Relaxed structures from a DFT study of an ordered monolayer of the aminosilane C16H37NSi (O-H* + R-SiMe2(NMe2) → O-SiMe2R* + HNMe2, R = dodecyl) on hydroxylated monoclinic ZrO2(-111), with 4.5 bridging OH per nm²; 2.25 molecules per nm², 1 per cell

They can include metastable forms, forms that only their symmetry keeps from distorting, and reference structures, such as a clean host or a free molecule. Many lattices were held, and may come from another functional. Learned potentials proposed many of the starting structures, and made any amorphous part.

A slab (14 C, 34 H, 26 O, 1 Si and 12 Zr atoms), relaxed in rev-vdW-DF2 with the first 15 atoms held:
87
Lattice="6.3199 3.705 0 -5.6504 3.705 0 0 0 48" pbc="T T F"
H 0.136 2.003 1
H 1.789 6.415 1.13
O -0.314 2.756 1.398
O -4.024 3.33 1.663
O 5.015 4.129 2.314
Zr -2.287 2.354 2.646
O -1.501 4.382 2.629
O 2.496 4.404 2.561
Zr 3.741 2.632 3.045
Zr 0.575 3.813 3.099
O 1.75 2.014 3.176
Zr 0.501 0.401 3.404
O 0.239 5.845 3.742
O -0.659 2.231 4.025
O -3.4 3.07 4.239
O 3.779 2.989 5.002
O 1.024 3.876 5.318
O 0.247 0.312 5.547
Zr -0.102 5.735 5.871
O -1.395 4.17 6.138
Zr -0.259 2.312 6.156
Zr -3.362 3.528 6.288
O -2.236 1.734 6.389
Zr 2.774 3.863 6.609
O 1.806 1.843 6.936
O 1.644 5.682 7.092
O 4.583 3.034 7.456
O -0.245 2.633 8.2
O -3.078 3.593 8.529
O 2.451 3.712 8.732
Zr 1.51 1.721 9.117
Zr 4.544 3.269 9.441
O 0.006 5.134 9.359
Zr 2.03 5.688 9.446
O -5.392 3.846 9.621
Zr -1.259 3.539 9.697
O -2.189 1.602 9.985
O -2.349 5.411 10.228
O 0.461 2.77 10.772
H 0.978 3.508 11.192
O 1.752 5.286 11.414
H 0.229 0.812 12.347
H -2.53 3.945 12.307
H -1.852 2.287 12.566
C -2.589 3.025 12.923
Si 1.984 6.025 12.881
H 5.36 3.326 12.954
C -5.582 3.709 13.081
H 3.072 3.246 13.426
H -2.302 3.318 13.944
H 0.124 0.448 14.091
H 0.789 4.226 14.058
C 1.744 4.756 14.251
C 2.883 3.742 14.401
H 3.82 4.272 14.658
H -1.514 5.053 14.676
H 1.715 2.086 15.143
H 1.596 5.296 15.209
C 2.61 2.663 15.449
H -0.894 2.771 15.625
C -1.868 5.41 15.661
H -1.012 5.957 16.1
H -3.15 3.739 16.155
H 2.344 3.145 16.41
C -2.226 4.213 16.543
H -0.267 0.475 16.603
C -1.126 3.154 16.639
H -0.191 3.621 17.001
H 3.868 5.242 17.2
C -1.499 1.983 17.547
C -0.428 0.894 17.617
H -2.482 4.57 17.561
H 1.098 5.654 17.622
H 0.538 1.343 17.916
H 4.563 3.03 18.299
H -1.699 2.363 18.569
H 1.798 3.387 18.644
C 5.54 3.467 18.583
C 0.943 6.066 18.64
H 1.916 6.498 18.941
H -0.396 4.497 19.286
C 1.635 3.825 19.643
H 5.398 3.888 19.598
C 0.576 4.927 19.593
H 2.604 4.221 19.989
H 1.343 3.008 20.322
H 0.42 5.339 20.607

A slab (4 H, 26 O and 12 Zr atoms), relaxed in rev-vdW-DF2 with the first 15 atoms held:
42
Lattice="6.3199 3.705 0 -5.6504 3.705 0 0 0 48" pbc="T T F"
H 0.136 2.003 1
H 1.789 6.415 1.13
O -0.314 2.756 1.398
O -4.024 3.33 1.663
O 5.015 4.129 2.314
Zr -2.287 2.354 2.646
O -1.501 4.382 2.629
O 2.496 4.404 2.561
Zr 3.741 2.632 3.045
Zr 0.575 3.813 3.099
O 1.75 2.014 3.176
Zr 0.501 0.401 3.404
O 0.239 5.845 3.742
O -0.659 2.231 4.025
O -3.4 3.07 4.239
O 3.793 3.014 4.998
O 1.038 3.9 5.327
O 0.237 0.312 5.559
Zr -0.091 5.735 5.854
O -1.409 4.166 6.021
Zr -0.283 2.34 6.188
Zr -3.358 3.551 6.278
O -2.23 1.721 6.439
Zr 2.77 3.857 6.608
O 1.773 1.871 6.905
O 1.644 5.695 7.139
O 4.534 2.867 7.466
O -0.233 2.836 8.226
O -2.972 3.659 8.425
O 2.44 3.748 8.722
Zr 1.52 1.776 9.057
O 0.26 0.171 9.279
Zr 4.592 3.251 9.414
Zr 2.112 5.785 9.365
O -2.138 1.509 9.844
Zr -1.355 3.537 9.838
O 0.186 5.19 9.919
O -2.337 5.465 10.171
O 0.39 2.55 10.813
O -3.33 3.136 11.078
H 0.907 3.169 11.363
H -3.786 3.899 11.485

A slab (14 C, 34 H, 26 O, 1 Si and 12 Zr atoms), relaxed in rev-vdW-DF2 with the first 15 atoms held:
87
Lattice="6.3199 3.705 0 -5.6504 3.705 0 0 0 48" pbc="T T F"
H 0.136 2.003 1
H 1.789 6.415 1.13
O -0.314 2.756 1.398
O -4.024 3.33 1.663
O 5.015 4.129 2.314
Zr -2.287 2.354 2.646
O -1.501 4.382 2.629
O 2.496 4.404 2.561
Zr 3.741 2.632 3.045
Zr 0.575 3.813 3.099
O 1.75 2.014 3.176
Zr 0.501 0.401 3.404
O 0.239 5.845 3.742
O -0.659 2.231 4.025
O -3.4 3.07 4.239
O 3.803 3.044 4.991
O 1.037 3.897 5.318
O 0.241 0.322 5.553
Zr -0.097 5.74 5.856
O -1.413 4.166 5.98
Zr -0.272 2.336 6.18
Zr -3.354 3.571 6.273
O -2.211 1.732 6.495
Zr 2.768 3.854 6.601
O 1.783 1.888 6.915
O 1.655 5.701 7.103
O 4.49 2.83 7.461
O -0.166 2.976 8.196
O -2.939 3.697 8.428
O 2.478 3.797 8.743
O 0.195 0.264 8.956
Zr 1.561 1.772 9.11
Zr 2.1 5.847 9.299
Zr 4.595 3.361 9.394
Zr -1.259 3.624 9.742
O -2.145 1.637 9.94
O 0.212 5.304 9.895
O -2.271 5.502 10.157
O 0.412 2.613 10.782
O -3.817 3.39 10.968
H 0.962 3.109 11.42
H -0.673 0.974 12.252
H 2.849 4.503 12.334
H -0.496 6.651 12.252
Si -4.346 3.154 12.517
H 1.067 4.553 12.627
C 5.827 3.696 12.713
C 2.039 5.004 12.891
H -1.322 3.226 13.058
H -3.035 5.084 13.377
C -3.224 4.054 13.741
H 5.538 3.759 13.778
C -1.893 3.332 14.004
H 2.208 4.806 13.96
H -2.091 2.294 14.337
H 0.802 2.999 14.433
H -3.774 4.163 14.698
H -0.729 5.026 14.684
C -1.004 4.016 15.045
C 0.267 3.229 15.373
H 3.045 3.309 15.394
H -0.004 2.249 15.809
H -1.591 4.177 15.97
H 1.294 5.031 15.988
H 5.408 3.644 16.334
C 1.208 3.977 16.321
C 2.61 3.373 16.411
H 2.544 2.328 16.769
H 3.576 5.225 16.971
H -4.218 3.912 17.312
H 0.758 4.025 17.333
C 3.551 4.171 17.313
C 4.978 3.622 17.356
H -0.694 6.261 17.651
H -0.425 1.759 18.034
C -0.428 0.687 18.31
C -4.642 3.872 18.336
H -1.85 4.15 18.304
H 3.139 4.198 18.341
H 1.678 6.507 18.619
H 1.916 2.011 19.004
H -0.85 0.64 19.333
C -2.299 4.12 19.311
C -3.733 4.648 19.29
H -2.267 3.072 19.651
H -1.654 4.711 19.981
H 1.491 0.901 20.31

A slab (14 C, 34 H, 26 O, 1 Si and 12 Zr atoms), relaxed in rev-vdW-DF2 with the first 15 atoms held:
87
Lattice="6.3199 3.705 0 -5.6504 3.705 0 0 0 48" pbc="T T F"
H 0.136 2.003 1
H 1.789 6.415 1.13
O -0.314 2.756 1.398
O -4.024 3.33 1.663
O 5.015 4.129 2.314
Zr -2.287 2.354 2.646
O -1.501 4.382 2.629
O 2.496 4.404 2.561
Zr 3.741 2.632 3.045
Zr 0.575 3.813 3.099
O 1.75 2.014 3.176
Zr 0.501 0.401 3.404
O 0.239 5.845 3.742
O -0.659 2.231 4.025
O -3.4 3.07 4.239
O 3.792 3.013 4.996
O 1.035 3.896 5.323
O 0.237 0.315 5.557
Zr -0.091 5.735 5.851
O -1.409 4.165 6.026
Zr -0.283 2.34 6.188
Zr -3.36 3.555 6.281
O -2.228 1.723 6.444
Zr 2.769 3.856 6.602
O 1.768 1.872 6.914
O 1.644 5.695 7.128
O 4.536 2.876 7.454
O -0.229 2.846 8.236
O -2.977 3.653 8.43
O 2.449 3.749 8.714
Zr 1.513 1.785 9.08
O 0.257 0.175 9.276
Zr 4.588 3.254 9.402
Zr 2.105 5.777 9.353
Zr -1.35 3.537 9.824
O -2.139 1.512 9.863
O 0.175 5.201 9.864
O -2.334 5.451 10.156
O 0.424 2.581 10.83
O -3.383 3.118 11.084
H -3.887 3.868 11.456
H 2.694 4.451 12.188
Si 0.701 2.944 12.446
H 3.191 2.747 12.45
H -0.17 5.295 12.495
C 2.459 3.519 12.732
H -1.524 4.136 12.654
H -0.277 0.708 12.927
C -0.474 4.333 12.937
H -3.449 4.078 13.412
C 0.303 1.436 13.532
H 2.589 3.731 13.806
H -0.473 4.438 14.037
C -4.149 4.435 14.187
H -0.397 1.773 14.321
H -2.862 2.002 14.5
H 1.051 6.32 14.508
H 2.08 1.452 14.796
C -4.535 3.236 15.057
C -3.336 2.364 15.433
H 4.016 3.46 15.466
H -2.569 2.977 15.944
H 1.723 4.368 15.887
H -5.056 3.586 15.968
C 2.613 4.874 16.313
H -1.054 4.889 16.407
C 3.739 3.849 16.465
H 4.646 4.35 16.851
H 2.418 2.234 17.041
H 2.299 5.233 17.313
H -0.356 2.649 17.369
C 3.375 2.679 17.378
C -1.204 5.295 17.428
H -0.235 5.742 17.719
H -2.523 3.719 18.112
H 0.383 0.383 18.327
C -0.487 3.043 18.397
H 3.186 3.057 18.403
C -1.54 4.15 18.383
H 0.493 3.471 18.682
H -1.811 1.465 19.051
C 0.229 0.787 19.342
C -0.83 1.888 19.339
H -1.659 4.554 19.408
H 1.201 1.173 19.689
H 0.616 7.357 19.997
H -0.96 2.282 20.364

A slab (4 H, 26 O and 12 Zr atoms), relaxed in rev-vdW-DF2 with the first 15 atoms held:
42
Lattice="6.3199 3.705 0 -5.6504 3.705 0 0 0 48" pbc="T T F"
H 0.136 2.003 1
H 1.789 6.415 1.13
O -0.314 2.756 1.398
O -4.024 3.33 1.663
O 5.015 4.129 2.314
Zr -2.287 2.354 2.646
O -1.501 4.382 2.629
O 2.496 4.404 2.561
Zr 3.741 2.632 3.045
Zr 0.575 3.813 3.099
O 1.75 2.014 3.176
Zr 0.501 0.401 3.404
O 0.239 5.845 3.742
O -0.659 2.231 4.025
O -3.4 3.07 4.239
O 3.779 2.992 5.002
O 1.024 3.877 5.317
O 0.245 0.312 5.546
Zr -0.102 5.733 5.868
O -1.398 4.169 6.13
Zr -0.259 2.314 6.151
Zr -3.365 3.528 6.29
O -2.235 1.732 6.402
Zr 2.772 3.864 6.613
O 1.801 1.846 6.935
O 1.638 5.683 7.096
O 4.58 3.018 7.462
O -0.234 2.666 8.193
O -3.073 3.601 8.523
O 2.455 3.723 8.737
Zr 1.513 1.724 9.122
Zr 4.541 3.275 9.44
O 0.023 5.153 9.433
Zr 2.046 5.704 9.463
O 0.257 0.15 9.609
Zr -1.254 3.542 9.686
O -2.179 1.61 9.982
O -2.347 5.408 10.222
O 0.46 2.767 10.77
H 1.019 3.472 11.185
O 1.888 5.344 11.457
H 1.151 5.65 12.013
